Computed values

Sc2PS in R-3m / DFT-r2SCAN / volume 18.3 Å3/atom
SrAuN in Pnma / r2SCAN+rVV10 / volume 18.3 Å3/atom